First-principles data

Q: What does PBEsol give for the (100) facet of barium chromium sulfide BaCrS2 in P4/nmm (film 11.4 angstroms in thickness)?
A: The net spin moment is 1.00 μB per atom.

Q: What does PBEsol give for the strontium iron oxide Sr2FeO3 in Immm?
A: The net spin moment is 0.47 μB per atom.

Task: estimate the PBEsol result for intermetallic Pd4Ni5 (110) in I4/mmm (film 11.0 angstroms in thickness).
Answer: net spin moment 0.57 μB per atom

Task: estimate the rVV10 result for CrSeI in Pmmn.
Answer: net spin moment 1.00 μB per atom

Q: What does r2SCAN give for the (010) facet of cobalt titanium rhodium selenide CoTiRhSe4 in Cm (film 8.7 angstroms in thickness)?
A: The net spin moment is 0.29 μB per atom.

Q: What does PBEsol give for intermetallic Ti2Co7 (001) in Fmmm (film 5.8 angstroms in thickness) (remark: doubtful)?
A: The net spin moment is 0.90 μB per atom.

Task: estimate the LDA result for the (110) facet of chromium nickel nitride CrNiN2 in I-42d (film 7.6 angstroms in thickness).
Answer: net spin moment 0.05 μB per atom

Q: What does PBEsol give for the (10-10) facet of gadolinium silver silicide GdAgSi in P-62m (film 12.1 angstroms in thickness)?
A: The net spin moment is 2.35 μB per atom.

Q: What does LDA give for the rubidium osmium fluoride Rb2OsF6 in Fm-3m?
A: The net spin moment is 0.22 μB per atom.

Q: What does HSE06 give for intermetallic Co2Ni3Pt5Cu6 in P1?
A: The net spin moment is 0.49 μB per atom.

Q: What does HISS give for the (11-20) surface of PdNi5 in P-6m2 (5.1 Å film)?
A: The net spin moment is 0.82 μB per atom.

Q: What does HSE06 give for a (10-10)-oriented slab of intermetallic Fe3Sn (roughly 9 Å in thickness, outermost Sn sites occupied by Pb)?
A: The net spin moment is 2.09 μB per atom.